Crystal  Space group  Case  Functional  D(E) averaged from about 0.2 eV below to about 0.2 eV above E_F [states/eV per atom]  Strain energy E_s [meV atom⁻¹]  Mean in-plane stress σ_∥ (positive = tensile) [GPa]
CeCo3B2  P6/mmm  (0001) biaxial strain, ε = +1%  GAM  0.777  2.053  3.043